Computed values

With rev-vdW-DF2, we obtain for atomic N adsorbed on Ru(10-11) (remark: this method missed its lab check) an E_form using NH3 gas and H2 gas as references of -0.34 eV. With r²SCAN+rVV10//rev-vdW-DF2, we obtain for CCHCHCHCCC on the Al/Co-terminated (110) surface of CoAl (remark: the same calculation in rev-vdW-DF2 missed its lab check; the slab's lower magnetic state isn't used) an E_form using CH4 gas and H2 gas as references of 9.75 eV. With HISS, we obtain for substitutional N on the O site in amorphous Ga-Zn-O (Ga:Zn = 1:1) (at an O site with original Ga–O bond lengths of 1.88, 1.88 and 1.97 Å, EF at the CBM, referenced to ½N2 and ½O2) (remark: a learned potential made the glass; not checked against measurements, and a related check on crystals missed; a single hole may be bound too weakly; one site in one model) an energy of formation for charge state 0 of 4.42 eV. Calculations on oxygen interstitial defect in amorphous In-Ga-Zn oxide of metal composition In:Ga:Zn = 1:3:2 (at a site where it rests at charge 0 as a peroxide ion, with O bonded to Zn at 2.06 Å, In at 2.16 Å, Zn at 2.17 Å, and O bonded to Zn at 1.94 Å, Zn at 1.99 Å, Fermi level at the conduction band minimum, against ½O2) with r²SCAN (remark: a learned potential made the glass; not checked against measurements, and a related check on crystals missed; a single hole may be bound too weakly; one site in one model) yield an energy of formation for charge state -1 of -0.03 eV. Calculations on CH3CH2CH2CH adsorbed on Si-terminated ZrSi2(021) (axes c < a < b) with rev-vdW-DF2 (remark: this method missed its lab check) yield an E_form using CH4 gas and H2 gas as references of 2.28 eV. Calculations on Ni(acac) adsorbed on Ni(111) (acac: acetylacetonate) with rev-vdW-DF2 (remark: this method missed its lab check) yield a formation energy referenced to solid Ni and gas-phase CH4, H2O and H2 of 5.05 eV. With RPBE//rev-vdW-DF2, we obtain for CH2C(O)CHC(C)O adsorbed on Mo(111) (remark: the same calculation in rev-vdW-DF2 missed its lab check) an E_f [CH4(g)/H2O(g)/H2(g) reference] of 5.49 eV. With r²SCAN+rVV10//rev-vdW-DF2, we obtain for CH3CH(O)CH2NCH adsorbed on δ-Ni2Si(100) (b < a < c setting) with Ni termination (remark: the same calculation in rev-vdW-DF2 missed its lab check) a formation energy with CH4(g), NH3(g), H2O(g) and H2(g) as reference species of 3.62 eV. With HISS, we obtain for Cl on O's site in amorphous In-Zn oxide (In:Zn = 5:1) (at an O site originally bonded to Zn at 1.93 Å, In at 2.10 Å, In at 2.14 Å, Fermi level at the conduction band minimum, against ½Cl2 and ½O2) (remark: a learned potential made the glass; not checked against measurements; one site in one model) an energy of formation for charge state +1 of 0.76 eV. With RPBE//rev-vdW-DF2, we obtain for c-[C(CH2CH3)(Si)CHCHCHCH] adsorbed on CoSi2(111) with Si termination (remark: the same calculation in rev-vdW-DF2 missed its lab check) an E_f [CH4(g)/SiH4(g)/H2(g) reference] of 7.81 eV. With HSE, we obtain for the O-site N dopant in a-InGaZnO4 (at an O site originally bonded to Ga at 1.88 Å, Zn at 2.06 Å, Ga at 2.15 Å, In at 2.18 Å, Fermi level at the conduction band minimum, against ½N2 and ½O2) (remark: a learned potential made the glass; not checked against measurements, and a related check on crystals missed; a single hole may be bound too weakly; one site in one model; may include the glass's own relaxation) an energy of formation for charge state 0 of 4.57 eV. With rev-vdW-DF2, we obtain for CHCHCHCHCHO/Rh(111) (remark: this method missed its lab check) an E_f [CH4(g)/H2O(g)/H2(g) reference] of 4.41 eV. Calculations on Ir(cyclo[CCHCHCHCH]) adsorbed on Ir(111) with RPBE//rev-vdW-DF2 (remark: the same calculation in rev-vdW-DF2 missed its lab check) yield a formation energy E_f with respect to solid iridium and gaseous CH4 and H2 of 7.84 eV. With optB88-vdW//rev-vdW-DF2, we obtain for CH3CH(CH3)NCHCHNC(CH)CH3 on the Al/Ni-terminated (110) surface of NiAl (remark: the same calculation in rev-vdW-DF2 missed its lab check) an E_f [CH4(g)/NH3(g)/H2(g) reference] of 7.33 eV. With HSE, we obtain for interstitial F in amorphous In-Ga-O with an In/Ga atomic ratio of 1/2 (site of a twofold-coordinated fluoride anion at charge -1, F–Ga and F–In distances of 1.95 and 2.11 Å respectively, Fermi energy at the conduction band edge, with respect to ½F2) (remark: a learned potential made the glass; not checked against measurements; one site in one model) an energy of formation for charge state -1 of -3.63 eV. Calculations on N on O's site in amorphous In-Ga-Zn oxide (In:Ga:Zn = 5:1:6) (at an O site originally bonded to Ga at 1.82 Å, Zn at 1.85 Å, In at 2.06 Å, Fermi level at the conduction band minimum, against ½N2 and ½O2) with HSE (remark: a learned potential made the glass; not checked against measurements, and a related check on crystals missed; one site in one model) yield an energy of formation for charge state +1 of 4.82 eV and an energy of formation for charge state -1 of 3.92 eV. Calculations on CH3CHCHC adsorbate on Ru/Si-terminated RuSi(110) in the CsCl structure with r²SCAN+rVV10//rev-vdW-DF2 (remark: the same calculation in rev-vdW-DF2 missed its lab check) yield an E_form using CH4 gas and H2 gas as references of 4.11 eV. Calculations on atomic N adsorbed on Si/Ti-terminated C54-TiSi2(131) (axes a < b < c) with optB88-vdW//rev-vdW-DF2 (remark: the same calculation in rev-vdW-DF2 missed its lab check) yield an E_form using NH3 gas and H2 gas as references of -0.90 eV. Calculations on interstitial O in the Si4O5N2/Si(001) interface region (5.0 Å into the amorphous Si4O5N2 from interface 2, bonded to 1 N + 1 Si at charge 0, bonded to 2 Si at charge -2, Fermi level at the VBM of Si, against O2 molecules) with HISS (remark: one site in one model; not checked against measurements) yield a formation energy for a defect charge of 0 of -0.15 eV. With HISS, we obtain for interstitial F in amorphous In-Ga-Zn oxide (In:Ga:Zn = 3:1:2) (at a site where it rests at charge -1 as a fluoride ion, with F bonded to In at 2.09 Å, In at 2.30 Å, In at 2.56 Å, Fermi level at the conduction band minimum, against ½F2) (remark: a learned potential made the glass; not checked against measurements; one site in one model) an energy of formation for charge state -1 of -3.38 eV. Calculations on an O vacancy near the interface of amorphous SiO2 on amorphous InGaZnO4 (1.3 Å into the amorphous InGaZnO4 from interface 1, at a site bonded to 1 Ga + 2 In, Fermi level at the VBM of amorphous InGaZnO4, against O2 molecules) with r²SCAN (remark: one site in one model; not converged with the cell's size; not checked against measurements) yield a formation energy for a defect charge of 0 of 3.69 eV. Calculations on dmap adsorbed on Al-terminated θ-CuAl2(001) precovered with 2.7 dmap per nm² (1.83 nm² cell, dmap: 1-dimethylamino-2-propoxide) with rev-vdW-DF2 (remark: this method missed its lab check on clean surfaces; the surface itself rearranges; the layer rearranges into a higher form than its reference, and a lower one may exist; the search may have missed a lower arrangement of the layer) yield a formation energy with CH4(g), H2O(g), NH3(g) and H2(g) as reference species of 4.18 eV. With r²SCAN, we obtain for vacant O site near the boundary between non-crystalline Al2O3 and non-crystalline SiO2 (2.1 Å deep in amorphous Al2O3 measured from interface 1, site bonded to 3 Al atoms, Fermi level at its own VBM, O2 molecules as reservoir) (remark: one site in one model; an unsure charge correction; a lower structure may be missing; not checked against measurements) a formation energy for a defect charge of +2 of 0.74 eV. Calculations on SiI2N(C(CH3)(NCH3))(CH3) adsorbed on Co/Si-terminated CoSi(100) with rev-vdW-DF2 (remark: this method missed its lab check) yield a ΔEf (references: CH4(g), NH3(g), SiH4(g), HI(g), H2(g)) of -0.42 eV. With HSE, we obtain for vacant O site near the boundary between non-crystalline Al2O3 and non-crystalline InGaZnO4 (site in the amorphous Al2O3 film, 4.3 Å off interface 1, CN = 4 (Al), electron chemical potential at the a-InGaZnO4 VBM, with respect to O2 molecules) (remark: one site in one model; includes a wider rearrangement of the stack; a lower structure may be missing; not checked against measurements) a formation energy for a defect charge of +2 of -1.24 eV. With HSE, we obtain for interstitial O2 in amorphous Ga-Zn-O (Ga:Zn = 1:2) (cavity-adjacent position occupied in the 0 charge state by spin-triplet O2, both O atoms uncoordinated by metal, εF at the CBM, chemical potential taken from O2 gas) (remark: a learned potential made the glass; not checked against measurements, and a related check on crystals missed; without dispersion; one site in one model; includes a lasting rearrangement of the glass) an energy of formation for charge state -1 of -0.39 eV and an energy of formation for charge state -2 of -0.86 eV. Calculations on Mo(HCl)(NH2)Cl4* on the Mo/N-terminated β-Mo2N(001) surface with r²SCAN+rVV10//rev-vdW-DF2 (remark: the same calculation in rev-vdW-DF2 missed its lab check; may include the slab's own magnetism; some starts fell apart, so it may be short-lived) yield a formation energy referenced to solid Mo and gas-phase HCl, NH3 and H2 of -5.31 eV. Calculations on substitutional Cl at the O site in a-InGaZnO with In:Ga:Zn = 5:1:3 (Fermi energy at the conduction band edge, ½Cl2 and ½O2 reference states, O site formerly bound to Ga (1.79 Å), Zn (1.88 Å), In (2.10 Å)) with HSE (remark: a learned potential made the glass; not checked against measurements; one site in one model) yield an energy of formation for charge state +1 of 1.95 eV and an energy of formation for charge state -1 of 3.95 eV. Calculations on CHC(C)CHCHC adsorbed on Si-terminated NiSi2(111) with RPBE//rev-vdW-DF2 (remark: the same calculation in rev-vdW-DF2 missed its lab check; the surface itself rearranges) yield an E_form using CH4 gas and H2 gas as references of 10.70 eV. Calculations on F on O's site in amorphous In-Ga oxide (In:Ga = 3:1) (at an O site originally bonded to Ga at 1.97 Å, In at 2.12 Å, In at 2.19 Å, In at 2.32 Å, Fermi level at the conduction band minimum, against ½F2 and ½O2) with HISS (remark: a learned potential made the glass; not checked against measurements; one site in one model) yield an energy of formation for charge state +1 of -1.29 eV and an energy of formation for charge state -1 of 0.67 eV. With HSE06 (relaxed in HSE06), we obtain for an interstitial O2 molecule in amorphous In-Ga-Zn oxide (In:Ga:Zn = 2:1:1) (at a site beside a void where it rests at charge 0 as a triplet O2 molecule, with O bonded to In at 2.54 Å, In at 2.57 Å, and O bonded to no metal, Fermi level at the conduction band minimum, against O2 gas) (remark: a learned potential made the glass; not checked against measurements, and a related check on crystals missed; without dispersion; one site in one model; includes a lasting rearrangement of the glass) an energy of formation for charge state -2 of 0.02 eV. With RPBE//rev-vdW-DF2, we obtain for ring-C6 adsorbed on Si-terminated NbSi2(10-12) (ring-C6: a ring of bare carbon atoms) (remark: the same calculation in rev-vdW-DF2 missed its lab check; the surface itself rearranges) an E_form using CH4 gas and H2 gas as references of 11.67 eV.